Calculated properties

| Crystal | Symmetry | Functional | Magnitude of ms(Cu) with SOC [μ_B] |
|---|---|---|---|
| Rb₃CuHg₂Cl₉ | P3̄m1 | r²SCAN+rVV10 | 0.47 |